Task: estimate the MACE-MPA-0 (machine-learned potential) result for aluminum at the gallium position (Al_Ga) in LaPd2Ga (space group R-3m) (substituted fraction x = 1/8).
Answer: substitution energy E_sub -0.2 eV

Task: estimate the SevenNet-l3i5 (machine-learned potential) result for O substituting for F (6-fold site) in K2ZnF4 (space group I4/mmm) (1 in 20).
Answer: substitution energy E_sub 3.9 eV

Task: estimate the HSE06 result for mercury at the silver position (Hg_Ag) (10-fold site) in SrAgO2 (space group C2/m) (substituted fraction x = 1/6) (remark: doubtful: it includes the strain energy of another functional's geometry).
Answer: substitution energy E_sub 0.2 eV

Q: What does vdW-DF-cx give for phosphorus at the sulfur position (P_S) (site 2 of 4) in Mg2Cd3S4Se (space group Imm2) (substituted fraction x = 1/20) (remark: doubtful: it includes the strain energy of another functional's geometry)?
A: The substitution energy E_sub is 2.8 eV.